Simulation summary

[DFT (PBEsol)] TlAu3S2 (P-3m1): shear modulus = 7 GPa, modulus of elasticity = 18 GPa
[r2SCAN meta-GGA] MgPdSn (R-3m), (01-15) surface: workfunction = 4.14 eV
[r2SCAN meta-GGA] BaInNb2O6 (Fm-3m): shear modulus = 101 GPa, modulus of elasticity = 257 GPa
[Boltzmann transport with scattering in proportion to the density of states (r2SCAN's bands fitted to HSE06's, with spin-orbit coupling)] AuAt (F-43m): Seebeck coefficient S at 300 K and zero doping for a scattering rate proportional to the density of states = -56 μV K⁻¹, thermopower at 300 K for electron doping of 10²⁰ cm⁻³ in the DOS scattering model = -19 μV K⁻¹, p-type Seebeck coefficient S (10²⁰ cm⁻³, 300 K, DOS-proportional scattering) = 42 μV K⁻¹
[r2SCAN+rVV10] NdHO (F-43m): density = 6.35 g/cm3, energy relative to the most stable decomposition products = 35 meV atom⁻¹
[phonons alone in r2SCAN, at 300 K] Ca2Pd6Be (Fm-3m): electron MFP at 300 K from r²SCAN = 25.9 nm
[r2SCAN meta-GGA] Zr3Al (Pm-3n) (remark: the magnetic order is undecided): magnetic moment per atom = 0.10 μB/atom
[r2SCAN, with a whole hole] LiBa2ReN4 (P21/m), element: N, hole: whole: first-inflection energy of the nitrogen K absorption edge with a full 1s core hole = 397.1 eV, N K-edge first-peak energy with a full core hole = 397.6 eV, full-core-hole (FCH) N 1s photoabsorption cross section at the lowest-energy peak = 1.758 Mb, position of the most intense feature in the nitrogen K-edge spectrum calculated with a full 1s hole = 397.6 eV
[r2SCAN meta-GGA] LaAgOS (P4/nmm): heat of formation = -2.23 eV per atom
[r2SCAN, without spin-orbit coupling, averaged at 300 K] Li2HgSiO4 (I-42m): average hole effective mass = 1.57 m₀
[r2SCAN meta-GGA] ordered Hf2.5Zr0.5N2 (C2/m): ratio of the second-largest to the largest principal plasma energy = 0.85, solar absorption efficiency of a flat surface = 43 %, visible light transmittance of a film 200 nm thick = 0.00 %, plasmonic figure of merit −ε′/ε″ at 555 nm = 0.12, reflectance R at λ = 555 nm = 54 %, polarization contrast in reflectance at 555 nm = 4 points
[r2SCAN+U] Sr2RhMoO6 (I4/m): wavenumber of the softest optical phonon = 71 cm^-1
[PBE0] NaScTi2O6 (R-3): high-frequency relative permittivity = 3.53, lowest zone-center optical phonon frequency = 117 cm^-1, maximum phonon frequency ω_max at Γ (with NAC) = 792 cm^-1
[r2SCAN meta-GGA] ZnThN2 (R-3m), temperature: 300: four-phonon (4ph) share of scattering among the phonons responsible for heat transport at 300 K from the Peierls–Boltzmann equation in r2SCAN = 8.1 %, Λ at κ_cum/κL = 0.5 (r2SCAN phonon BTE, 300 K) = 152.5 nm
[r2SCAN meta-GGA] Al3BS6 (Pmn2_1): average volume per atom = 21.9 Å³/atom
[r2SCAN meta-GGA] Hf2TiPt3Zn3 (Cmcm), (023) surface: specific surface energy = 1.88 J/m2
[r2SCAN meta-GGA] HgS (Pnma), (013) surface: specific surface energy = 0.20 J/m2
[r2SCAN meta-GGA] MgNbB4 (P6/mmm), (0001) surface: specific surface energy = 1.70 J/m2
[r2SCAN meta-GGA] Ba3TeO6 (P21/c), (11-1) surface: specific surface energy = 0.73 J/m2
[HSE06 with spin-orbit coupling where it matters, at 300 K] Be4SiAs2Se3 (I-4m2): density of states effective mass for electrons mde with the HSE06 hybrid functional = 0.54 m₀
[r2SCAN+rVV10] LiMg4Pd4GeSb3 (R3m): density = 6.58 g/cm3, energy relative to the most stable decomposition products = 27 meV atom⁻¹, energy of cohesion = 3.63 eV per atom, DOS at the Fermi level = 0.37 per eV per atom
[r2SCAN meta-GGA] CuAgP4 (P2_1/c), (100) surface: ionization potential (IP) = 4.15 eV
[r2SCAN meta-GGA] InGaTe2 (P63mc): density = 5.28 g/cm3
[r2SCAN meta-GGA] CsK2Fe8Te8 (Immm): E(lowest collinear) − E(noncollinear) = 0.0 meV per magnetic atom, stabilisation energy of non-collinear magnetic order at fixed crystal structure = 0.0 meV per magnetic atom, energy gain of noncoplanar order over the lowest coplanar or collinear state = 0.0 meV per magnetic atom, energy lowering from the trial's own spin structure to the most stable one found, whether collinear or non-collinear = 0.0 meV per magnetic atom, resultant moment per magnetic site with spin orientations relaxed = 0.00 μB, net magnetization after relaxing the spin orientations = 0.00 T
[r2SCAN+rVV10] HgInPSe (R3m), (11-20) surface: ionization potential (IP) = 5.53 eV
[r2SCAN+rVV10] CaGe2As2 (R-3m), (0001) surface: specific surface energy = 0.41 J/m2
[HSE06 hybrid DFT] BaSr2O2(O2) (I4/mmm): average volume per atom = 17.2 Å³/atom
[r2SCAN meta-GGA] KBa2CrNbReO9 (P63mc) (remark: the magnetic order is undecided): magnetic moment per atom = 0.07 μB/atom
[r2SCAN meta-GGA] PbPt4Rh3O8 (R-3m): r2SCAN electron-phonon resistivity at 300 K in the lowest-resistivity direction = 45.63 μΩ cm, resistivity anisotropy ρ_max/ρ_min (r2SCAN) = 22.55, phonon-limited resistivity at 77 K from the Ziman formula (r2SCAN) = 15.28 μΩ cm, r2SCAN phonon-limited TCR at 300 K = 0.350 % per K, Drude scattering time τ at 300 K = 8.1 fs, r2SCAN plasma frequency = 3.00 eV
[Boltzmann equation in r2SCAN] InCrO3 (R-3), temperature: 300 (remark: without scattering by spins): isotropic average of the lattice thermal conductivity at 300 K at the r2SCAN level = 15.3 W m-1 K-1, minimum over directions of the lattice thermal conductivity κl at 300 K from r2SCAN Boltzmann transport = 14.95 W m-1 K-1, max/min LTC anisotropy at 300 K (DFT-r2SCAN + BTE) = 1.08
[r2SCAN meta-GGA] Mo5Si2As (Fmmm): heat of formation = -0.28 eV per atom
[r2SCAN with independent particles and HSE06's gap, at long wavelengths] GaAl2Sb3 (Cc): independent-particle birefringence Δn in the long-wavelength limit = 0.008, zero-frequency IPA refractive index n(0) = 3.29